First-principles data

Task: estimate the HSE06 result for tetragonal Ti3NbPdPt [I4/mmm] (remark: doubtful: the cell and its end members may not have kept one structure).
Answer: energy of mixing from Ti3NbPd2 and Ti3NbPt2 in the P4/mmm structure -19.07 meV/atom